Calculated properties

* MgO [Fm-3m], pair made of a fluorine substitutional on oxygen and a scandium substitutional on magnesium, most stable geometry for each charge state: hybrid DFT (HSE06) (remark: the pair may not be bound; not checked against measurements) V_rel (q = +2, EF = VBM) 8.4 Å³, relaxation volume at charge +2, Fermi level at the bottom of the conduction band 29.1 Å³, strain derivative of the defect formation energy, dE_f/dε, for biaxial tension in the (001) plane, q = +2, EF at the VBM -119 meV/%, formation energy change per unit tensile strain under [110] uniaxial stress, q = +2, EF at the valence band maximum -57 meV/%